Within PBEsol, NiNb (#11) is found to have a minimum optical phonon frequency ω_min at the Γ point (imaginary modes negative) of 99.12 cm^-1.
Within HSE06, Sn4Ge7Si (#156) (under biaxial strain of -1% in the (0001) plane) is found to have an average volume per atom of 26.1 A^3/atom.